First-principles data

Task: estimate the r2SCAN result for PtNi$_2$In$_4$ (R$\bar{3}$m) (uniaxial [0001] strain of +3%).
Answer: mean transverse strain -1.382 %

Task: estimate the HSE06 result for BaFe$_4$O$_7$ (P6$_3$/m) (uniaxial [1$\bar{1}$00] strain of +2.25%) (remark: not the ground state).
Answer: net moment 1.67 μB/atom